DFT results

Si(110) with every top Si atom bearing a single H, etch step (*Si)(*SiH)SiBr2 + Br(g) → (*SiH)SiBr3 + *Si• (Br• breaking the Si-Si back bond; once the site has reacted with 1 HBr), A = 1.25 nm² per surface cell
functional: r2SCAN+rVV10
length of the newly formed Si-Br bond in the product: 2.23 Å